We ran HSE06@PBE on the (11-20) surface of InGaAlP3 (P3m1) (8.0 Å film) and found that its ionization energy is 5.91 eV. When the (110) facet of half-Heusler ZrPtSn (9.1 Å film) is calculated with DFT (PBE), the surface energy is 1.70 J/m². We ran HSE06@PBE on a two-dimensional (2D) nanosheet of α-zirconium nitride bromide (1 layer) and found that its electron affinity is 3.91 eV. We ran PBE+D3(BJ) on SnGeSiN₄ (P2₁/m) and found that its hole mass (harmonic mean over directions) is 1.542 m_e.